First-principles data

Formula	Case	Method	Density of electronic states g(E) within roughly 0.2 eV on either side of the Fermi level [states/eV per atom]
In8Se	(100)-oriented film, thickness ≈ 11 Å	r2SCAN	0.441